Computed values

With LDA on r2SCAN+rVV10 geometries, we obtain for a shorted capacitor of polar (Pca21) Hf0.5Zr0.5O2 (001) between N-ended TiN(111) electrodes (8 cation planes thick, ordered alloy, rock-salt TiN strained to fit the film, abrupt single-domain model, polarization counted from cubic fluorite, with 1/2 O removed for each outermost cation at its top interface, polarized away from the top interface) (remark: not checked against measurements) an internal electric field along the film normal (positive along the polarization) of 10.0 MV/cm.
Calculations on a shorted capacitor of wurtzite Al0.67Sc0.33N (0001) between Ti-ended TiN(111) electrodes (8 cation planes thick, ordered alloy with zigzag chains of the rarer cation, rock-salt TiN strained to fit the film, single domain, with Y in place of all the outermost cations at its top interface, polarized toward the top interface) with PBEsol on r2SCAN+rVV10 geometries (remark: not checked against measurements; the electrode is strained by up to 5.6%; an interface reacted) yield an internal electric field along the film normal (positive along the polarization) of 1.4 MV/cm.
With PBEsol on r2SCAN+rVV10 geometries, we obtain for the short-circuited Al(110)/Pca2_1-Hf$_{0.5}$Zr$_{0.5}$O$_{2}$(001)/Al(110) heterostructure (8 cation planes thick, ordered alloy, fcc Al strained to fit the film, abrupt single-domain model, polarization counted from cubic fluorite) (remark: not checked against measurements; the electrode is strained by up to 6.9%; an electrode reconstructed) an internal electric field along the film normal (positive along the polarization) of 2.2 MV/cm.
With RPBE on r2SCAN+rVV10 geometries, we obtain for the short-circuited W(110)/Pca2_1-ZrO$_{2}$(001)/W(110) heterostructure (8 cation planes thick, bcc W strained to fit the film, abrupt single-domain model, polarization counted from cubic fluorite, with 1/2 H added for each outermost cation at its top interface, polarized toward the top interface) (remark: not checked against measurements) an internal electric field along the film normal (positive along the polarization) of 0.9 MV/cm.
Calculations on a shorted capacitor of polar (Pca21) Hf0.5Zr0.5O2 (001) between W(110) electrodes (8 cation planes thick, ordered alloy, bcc W strained to fit the film, abrupt single-domain model, polarization counted from cubic fluorite, with Sr in place of all the outermost cations and 1 O removed for each outermost cation at its top interface, polarized away from the top interface) with r2SCAN+rVV10 (remark: not checked against measurements) yield an internal electric field along the film normal (positive along the polarization) of 5.9 MV/cm.
Calculations on the short-circuited Au/o-ZrO$_{2}$/Au heterostructure (polar Pca2_1 phase, all layers (111)-oriented) (6 cation planes thick, fcc Au strained to fit the film, abrupt single-domain model, polarization counted from cubic fluorite) with RPBE on r2SCAN+rVV10 geometries (remark: not checked against measurements; the electrode is strained by up to 6.8%; an electrode reconstructed) yield an internal electric field along the film normal (positive along the polarization) of -1.9 MV/cm.
Calculations on the short-circuited Rh/o-Hf$_{0.5}$Zr$_{0.5}$O$_{2}$/Rh heterostructure (polar Pca2_1 phase, all layers (001)-oriented) (8 cation planes thick, ordered alloy, fcc Rh strained to fit the film, abrupt single-domain model, polarization counted from cubic fluorite) with PBEsol in Quantum ESPRESSO on r2SCAN+rVV10 geometries (remark: not checked against measurements; the electrode is strained by up to 6.2%; an electrode reconstructed) yield an internal electric field along the film normal (positive along the polarization) of 3.8 MV/cm.
Calculations on a shorted capacitor of wurtzite Al0.86B0.14N (0001) between N-ended NbN(111) electrodes (8 cation planes thick, ordered alloy with zigzag chains of the rarer cation, rock-salt NbN strained to fit the film, single domain) with RPBE on r2SCAN+rVV10 geometries (remark: not checked against measurements; an electrode reconstructed; an interface reacted) yield an internal electric field along the film normal (positive along the polarization) of -5.5 MV/cm.